CCr2Rh2, (10-11) slab, film thickness ~9 Å, plane indexed on the ordered lattice, Fe replacing the outermost Cr atoms by PBEsol -> magnetic moment 0.25 μB per atom
Ag2N2C2SO [Pm] by r2SCAN (remark: doubtful: it includes the strain energy of another functional's geometry) -> mixing enthalpy with respect to P21/m AgNCO and P21/m AgNCS 32.8 meV/atom